Calculated properties

Pt₅Mn (P4/mmm, no. 123) | r2SCAN meta-GGA | C11: 381 GPa | C12: 140 GPa | C13: 192 GPa | C33: 315 GPa | C44: 71.0 GPa | C66: 45.3 GPa